First-principles data

zinc molybdenum tungsten oxide (Zn2MoWO8) [I-4] by DFT-PBE => crystallographic density Dx 5.193 g cm⁻³, nearest-neighbor distance averaged over all atoms 1.824 angstrom, lattice parameter a 4.629 angstrom, c-axis length 16.07 angstrom, ⟨dNN⟩ (Zn site, 8-fold coordination) 2.635 angstrom
Mg6Zn2CN [P4/mmm] by DFT-PBE => crystallographic density Dx 3.048 g cm⁻³, nearest-neighbor distance averaged over all atoms 2.339 angstrom, lattice parameter a 4.351 angstrom, c-axis length 8.709 angstrom, ⟨dNN⟩ (C site, 6-fold coordination) 2.186 angstrom
tetragonal CaTiO3 [I4/mcm] by DFT-r2SCAN => crystallographic density Dx 4.014 g cm⁻³, nearest-neighbor distance averaged over all atoms 2.046 angstrom, lattice parameter a 5.372 angstrom, c-axis length 7.794 angstrom, d_min(Ti–any atom) 1.948 angstrom; vs expt.: a = 5.498, c = 7.783 Å (tetragonal I4/mcm, high-temperature phase, above 1498 K transition); CaTiO3 (perovskite, Pnma): density 4 g/cm³ (approximate)
HfWN2 [P-6] by DFT-PBE => crystallographic density Dx 13.80 g cm⁻³, nearest-neighbor distance averaged over all atoms 2.074 angstrom, lattice parameter a 5.269 angstrom, c-axis length 5.860 angstrom, average W-site bond length (first coordination sphere) 2.090 angstrom
Au4 Ga4 S1 Se7 [P3m1], at 2 GPa by PBE+D3(BJ) => crystallographic density Dx 7.318 g cm⁻³, nearest-neighbor distance averaged over all atoms 2.451 angstrom, ⟨dNN⟩ (Au site, 4-fold coordination) 2.479 angstrom
Re4 S5 Se3 [P3m1] by PBE+D3(BJ) => crystallographic density Dx 8.975 g cm⁻³, nearest-neighbor distance averaged over all atoms 2.441 angstrom, lattice parameter a 3.150 angstrom, c-axis length 24.58 angstrom, ⟨dNN⟩ (Re site, 6-fold coordination) 2.451 angstrom
TeMoO6 [P4mm] by DFT-PBE => crystallographic density Dx 4.727 g cm⁻³, nearest-neighbor distance averaged over all atoms 1.861 angstrom, lattice parameter a 5.370 angstrom, c-axis length 3.893 angstrom, ⟨dNN⟩ (Te site, 5-fold coordination) 1.920 angstrom
indium sulfide (InS) [P63/mmc] by DFT-r2SCAN => crystallographic density Dx 5.419 g cm⁻³, nearest-neighbor distance averaged over all atoms 2.832 angstrom, lattice parameter a 3.842 angstrom, c-axis length 7.042 angstrom, ⟨dNN⟩ (S site, 6-fold coordination) 2.832 angstrom; vs expt.: InS (Pnnm): density 5.18 g/cm³
omega-phase Hf by DFT (LDA) => crystallographic density Dx 14.37 g cm⁻³, lattice parameter a 4.854 angstrom, c-axis length 3.033 angstrom; vs expt.: Hf (hcp, P63/mmc): density 13.31 g/cm³
niobium vanadium silicide (NbVSi2) [Cmmm] by DFT-PBE => crystallographic density Dx 5.715 g cm⁻³, nearest-neighbor distance averaged over all atoms 2.512 angstrom, lattice parameter a 3.423 angstrom, lattice constant b 4.495 angstrom, c-axis length 7.555 angstrom, ⟨dNN⟩ (Nb site, 12-fold coordination) 2.818 angstrom
Li3 Se2 Ta1 Te2 [Cm] by DFT-PBEsol => crystallographic density Dx 3.949 g cm⁻³, nearest-neighbor distance averaged over all atoms 2.520 angstrom
BaAl2SnO6 [R32] by DFT-PBEsol => crystallographic density Dx 6.095 g cm⁻³, nearest-neighbor distance averaged over all atoms 1.999 angstrom, lattice parameter a 5.349 angstrom, c-axis length 13.39 angstrom, ⟨dNN⟩ (Sn site, 3-fold coordination) 2.055 angstrom